(110)-oriented cubic Hg3MgTe4 surface [No. 215], outermost layer Hg2Te2, subsurface MgHgTe2, from the bulk band edges by r²SCAN+rVV10 → VBM depth below vacuum 5.4 eV